Computed values

compound  case  method  remark  result
Sr/Nb co-substituted Pca2₁ ZrO2 (Sr on 6.25% of cation sites, Nb on 12.5% of cation sites)  0 GPa, one Zr26Nb4Sr2O64 quasirandom supercell, spatially uniform +P to −P switching, tetragonal pathway  LDA  not checked against measurements; the tetragonal structure is distorted  switching barrier 24.0 meV per formula unit; energy of the reversed state relative to the start, with the dopants left in place -14.5 meV per formula unit; spontaneous polarization (half the charge switched along c) 53.6 μC/cm²
SiF3CH3/NiSi(010) (Ni/Si-terminated, axis convention b < a < c)  -  rev-vdW-DF2  this method missed its lab check on binding energies  harmonic free energy of adsorption at 10 Pa (200 °C) 0.86 eV; harmonic free energy of adsorption at 10 Pa (300 °C) 1.08 eV; harmonic free energy of adsorption at 10 Pa (400 °C) 1.30 eV